First-principles data

Calculations on orthorhombic Ga4AsSb3 (Fmm2) with MACE-MPA-0 (machine-learned potential) yield a volume of 28.2 Å³ per atom.